DFT results

SiO2(101) (α-cristobalite, 4.9 single silanols/nm²), band of the O-H stretch of OH bonded to Hf and Si (one mode per cell) at the reacting site before the step Hf-O-H* + TiCl4 → Hf-O-TiCl3* + HCl (earlier: HfCl4 binds at O-H and loses Cl as HCl, then H2O replaces the grafted group's Cl with OH, releasing HCl (three times)), computational cell 1.6 nm² in area by PBEsol (remark: not checked against measurements; rough, from few k-points) -> infrared intensity per cell, sum of the two in-plane polarizations 170 km/mol
Mo(110), with half a layer of O in threefold hollows (2×1), band of the symmetric Mo-N stretch of N bonded to two C and two Mo (mixed with the torsion of CH3 bonded to N; motion of the slab's own bonds; one mode per cell) at the reacting site after the step SiMe3(NMe2) → SiMe3* + NMe2*, 1.1 nm² cell by PBEsol (remark: not checked against measurements; the product may have lower forms; less sure, as it couples to atoms that were held) -> IR intensity per cell with the field normal to the surface 0.6 km/mol